Calculated properties

Within r2SCAN+U, the magnesium vanadium oxide Mg₄VO₅ (space group #87) (300 K) is found to have a 100 × F_cubic/F_harmonic at classical thermal displacements of 13, a percentage share of four-phonon interactions in the scattering of heat-conducting phonons of 6 and a percentage contribution of tunneling to thermal conductivity of 2.
the strontium lead iodide Sr₄PbI₄ (space group #12) (300 K) was studied in r2SCAN+rVV10, where its 100 × F_cubic/F_harmonic at classical thermal displacements equals 25, its percentage share of four-phonon interactions in the scattering of heat-conducting phonons equals 11 and its percentage contribution of tunneling to thermal conductivity equals 9.
the calcium copper ruthenium oxide Ca₂CuRuO₆ (space group #14) (600 K) was studied in r2SCAN, where its 100 × F_cubic/F_harmonic at classical thermal displacements equals 26, its percentage share of four-phonon interactions in the scattering of heat-conducting phonons equals 15 and its percentage contribution of tunneling to thermal conductivity equals 32.
Within r2SCAN+rVV10, BaSe₂ (barium diselenide) (space group #15) (300 K) is found to have a 100 × F_cubic/F_harmonic at classical thermal displacements of 28, a percentage share of four-phonon interactions in the scattering of heat-conducting phonons of 11 and a percentage contribution of tunneling to thermal conductivity of 6.
MgZnTi2O6 (space group R3) (at 600 K) was studied in r2SCAN, where its 100 × F_cubic/F_harmonic at classical thermal displacements equals 21, its percentage share of four-phonon interactions in the scattering of heat-conducting phonons equals 17 and its percentage contribution of tunneling to thermal conductivity equals 27.
the bismuth magnesium vanadium oxide BiMgVO₅ (space group #14) (600 K) was studied in r2SCAN, where its 100 × F_cubic/F_harmonic at classical thermal displacements equals 20, its percentage share of four-phonon interactions in the scattering of heat-conducting phonons equals 13 and its percentage contribution of tunneling to thermal conductivity equals 35.
Ni2FeNbO6 (space group R3) (at 300 K) was studied in r2SCAN+U, where its 100 × F_cubic/F_harmonic at classical thermal displacements equals 16, its percentage share of four-phonon interactions in the scattering of heat-conducting phonons equals 4 and its percentage contribution of tunneling to thermal conductivity equals 4.
MgHgSn2As4 (space group I-4) (at 300 K) was studied in r2SCAN+rVV10, where its 100 × F_cubic/F_harmonic at classical thermal displacements equals 19, its percentage share of four-phonon interactions in the scattering of heat-conducting phonons equals 26 and its percentage contribution of tunneling to thermal conductivity equals 3.
Within r2SCAN+rVV10, the barium thulium indium selenide Ba₂TmInSe₅ (space group #36) (300 K) is found to have a 100 × F_cubic/F_harmonic at classical thermal displacements of 21, a percentage share of four-phonon interactions in the scattering of heat-conducting phonons of 7 and a percentage contribution of tunneling to thermal conductivity of 7.
Within r2SCAN+U, CuNiF4 (space group P21/c) (at 600 K) is found to have a 100 × F_cubic/F_harmonic at classical thermal displacements of 28, a percentage share of four-phonon interactions in the scattering of heat-conducting phonons of 17 and a percentage contribution of tunneling to thermal conductivity of 22.
Within r2SCAN, orthorhombic perovskite calcium zirconium sulfide (600 K) is found to have a 100 × F_cubic/F_harmonic at classical thermal displacements of 26, a percentage share of four-phonon interactions in the scattering of heat-conducting phonons of 21 and a percentage contribution of tunneling to thermal conductivity of 38.
Au2Ga2Se3S (space group C2) (at 300 K) was studied in r2SCAN, where its 100 × F_cubic/F_harmonic at classical thermal displacements equals 21, its percentage share of four-phonon interactions in the scattering of heat-conducting phonons equals 17 and its percentage contribution of tunneling to thermal conductivity equals 8.